Computed values

We ran PBEsol on Ag2Cr3S6Te (P-62m) and found that its lattice constant a is 5.388 Å, its lattice constant c is 7.928 Å, its density is 5.763 g/cm³, its mean distance to the nearest neighbour is 2.349 Å and its mean distance from S to its 3 nearest neighbours is 2.277 Å.
When Pt2GeSi (Pmn21) is calculated with PBE, the lattice constant a is 3.661 Å, the lattice constant b is 5.802 Å, the lattice constant c is 6.071 Å, the density is 12.64 g/cm³, the mean distance to the nearest neighbour is 2.479 Å and the mean distance from Pt to its 6 nearest neighbours is 2.578 Å.
When F on the O site (F_O) in ZnO (P42/mnm) (under +3% of biaxial strain in the (001) plane, 1 in 16) is calculated with PBEsol, the lattice constant a is 5.693 Å, the lattice constant c is 3.171 Å, the mean distance from the doped site to its 4 nearest neighbours is 2.202 Å and the change in volume per atom is 1.135 %.
When hexagonal GaMn3 is calculated with PBE (remark: not the ground state), the lattice constant a is 5.144 Å, the lattice constant c is 4.173 Å, the density is 8.144 g/cm³, the mean distance to the nearest neighbour is 2.483 Å and the shortest distance between two atoms is 2.454 Å. As measured, GaMn3 (P63/mmc) has a = 5.4, c = 4.35 Å (hexagonal DO19). As measured, GaMn3 (tetragonal, I4/mmm) has a density of 7.184 g/cm³ (300 K, from X-ray cell).
We ran r²SCAN on TiTaSi4 (F222) and found that its lattice constant a is 4.787 Å, its lattice constant b is 8.300 Å, its lattice constant c is 8.588 Å, its density is 6.641 g/cm³, its mean distance to the nearest neighbour is 2.535 Å and its shortest distance between two atoms is 2.514 Å.
We ran r²SCAN on Si2GeSn (R3m) and found that its lattice constant a is 4.089 Å and its lattice constant c is 20.11 Å.
We ran PBEsol on Al2InScO6 (P-3m1) and found that its lattice constant a is 3.240 Å and its lattice constant c is 11.70 Å.
When In3AsSb2 (I-4m2) is calculated with PBEsol, the lattice constant a is 4.520 Å, the lattice constant c is 19.07 Å, the density is 5.652 g/cm³, the mean distance to the nearest neighbour is 2.743 Å and the shortest distance between two atoms is 2.683 Å.
We ran r²SCAN on Zn on the In site (Zn_In) in chalcopyrite InCuSe2 (1 in 8) and found that its lattice constant a is 5.759 Å, its lattice constant c is 11.65 Å, its mean distance from the doped site to its 4 nearest neighbours is 2.474 Å and its change in volume per atom is -1.753 %.
When BiSb3Se2Te4 (P1) is calculated with PBE+D3(BJ), the lattice constant a is 4.214 Å, the lattice constant b is 7.308 Å and the lattice constant c is 10.11 Å.
We ran PBEsol on Al on the Sc site (Al_Sc) (site 1 of 3) in Sc5YN6 (P2/m) (1 in 10) and found that its lattice constant a is 5.534 Å, its lattice constant b is 3.191 Å, its lattice constant c is 7.809 Å, its mean distance from the doped site to its 6 nearest neighbours is 2.174 Å and its change in volume per atom is -1.856 %.
We ran PBE on Al3B2P5 (Cm) and found that its lattice constant a is 6.222 Å, its lattice constant b is 18.47 Å and its lattice constant c is 3.578 Å.